First-principles data

BaSrAu2Sn (No. 5) was studied in HSE06 hybrid DFT, where its D(E) averaged from about 0.4 eV below to about 0.4 eV above EF equals 0.265 states/eV per atom, its largest normal-mode wavenumber at the simulation cell's Brillouin-zone center equals 118.2 cm^-1 and its mixing enthalpy with respect to Immm Ba2Au2Sn and Immm Sr2Au2Sn equals 9.631 meV per atom.
Cs2CoCl6 (No. 225) was studied in WC, where its D(E) averaged from about 0.4 eV below to about 0.4 eV above EF equals 0.942 states/eV per atom, its spin polarisation near the Fermi level equals -47.86 % and its largest on-site spin moment equals 0.785 Bohr magnetons.
Nb4Rh4Sn3Sb (No. 215) was studied in DFT-LDA, where its D(E) averaged from about 0.4 eV below to about 0.4 eV above EF equals 0.843 states/eV per atom.
Pd9Mg2Zn (No. 164) was studied in r²SCAN+SOC, where its D(E) averaged from about 0.4 eV below to about 0.4 eV above EF equals 0.799 states/eV per atom and its mixing enthalpy with respect to Pm-3m Pd3Zn and Pm-3m Pd3Mg equals 1.760 meV per atom.
Within r2SCAN meta-GGA, ordered YTe1.25Se0.75 (No. 42) is found to have a D(E) averaged from about 0.4 eV below to about 0.4 eV above EF of 0.160 states/eV per atom and a largest normal-mode wavenumber at the simulation cell's Brillouin-zone center of 179.9 cm^-1.
Within TASK, Ta8AlGaGe2 (P422) (+2.4% biaxial strain in the (001) plane) is found to have a D(E) averaged from about 0.4 eV below to about 0.4 eV above EF of 0.506 states/eV per atom.
Within r2SCAN meta-GGA, Ba2La2Te3S (Cm) is found to have a D(E) averaged from about 0.4 eV below to about 0.4 eV above EF of 0.492 states/eV per atom, a largest normal-mode wavenumber at the simulation cell's Brillouin-zone center of 191.7 cm^-1 and a mixing enthalpy with respect to R-3m BaLaTe2 and R-3m BaLaS2 of 30.02 meV per atom.
TiSi (No. 11) was studied in WC, where its D(E) averaged from about 0.4 eV below to about 0.4 eV above EF equals 0.475 states/eV per atom.
Within GGA-PBEsol, Mg8Cu2AlZn (P422) is found to have a D(E) averaged from about 0.4 eV below to about 0.4 eV above EF of 0.366 states/eV per atom, a largest normal-mode wavenumber at the simulation cell's Brillouin-zone center of 301.3 cm^-1 and a mixing enthalpy with respect to I422 Mg4CuZn and I422 Mg4CuAl of 1.135 meV per atom.
NbV3Ni4 (No. 107) was studied in r2SCAN meta-GGA, where its D(E) averaged from about 0.4 eV below to about 0.4 eV above EF equals 0.838 states/eV per atom, its largest normal-mode wavenumber at the simulation cell's Brillouin-zone center equals 302.4 cm^-1 and its mixing enthalpy with respect to P4/nmm NbNi and P4/nmm VNi equals 26.23 meV per atom.
Nb5VCN5 (No. 156) was studied in HSE06 hybrid DFT, where its D(E) averaged from about 0.4 eV below to about 0.4 eV above EF equals 0.232 states/eV per atom.
Within r2SCAN meta-GGA, TiTaC2 (No. 99) is found to have a D(E) averaged from about 0.4 eV below to about 0.4 eV above EF of 0.275 states/eV per atom.
ordered HfTa1.5Nb0.5C3 (No. 164) was studied in r2SCAN meta-GGA, where its D(E) averaged from about 0.4 eV below to about 0.4 eV above EF equals 0.275 states/eV per atom.
BaSr3Pt4Ni4 (Pmm2) was studied in DFT-LDA, where its D(E) averaged from about 0.4 eV below to about 0.4 eV above EF equals 0.684 states/eV per atom.
Lu2PdPtP2 (Cm) was studied in r2SCAN meta-GGA, where its D(E) averaged from about 0.4 eV below to about 0.4 eV above EF equals 0.340 states/eV per atom, its largest normal-mode wavenumber at the simulation cell's Brillouin-zone center equals 380.8 cm^-1 and its mixing enthalpy with respect to P-6m2 LuPtP and P-6m2 LuPdP equals 0.251 meV per atom.
Ca3Hf2ZrSb6 (No. 8) was studied in GGA-PBEsol, where its D(E) averaged from about 0.4 eV below to about 0.4 eV above EF equals 0.327 states/eV per atom, its VRH shear modulus G equals 25.68 GPa, its Hill-averaged Young's modulus equals 67.31 GPa, its largest normal-mode wavenumber at the simulation cell's Brillouin-zone center equals 196.4 cm^-1, its mixing enthalpy with respect to R3m CaZrSb2 and R3m CaHfSb2 equals 0.021 meV per atom and its Voigt-Reuss-Hill Poisson ratio ν_VRH equals 0.311.